{"compound": "the reaction CHCO* → CHC* + O* on Rh(100)", "method": "r²SCAN+rVV10//rev-vdW-DF2", "remark": "not checked against measurements", "ΔE of reaction with adsorbates at infinite separation [eV]": -0.32}